Q: What does SOGGA give for the Sc$_{3}$GeTe$_{2}$ (010) surface (#15) (18.1 Å thick)?
A: The calculated VBM–CBM gap is 0.00 eV.

Q: What does BEEF-vdW give for a Cu atom occupying a Sn lattice site ($\mathrm{Cu_{Sn}}$) in ilmenite ZnSnO$_{3}$ (1 in every 8 substituted)?
A: The net μ$_{spin}$ per cell is 0.999 μB and the maximum local spin moment is 0.432 μB.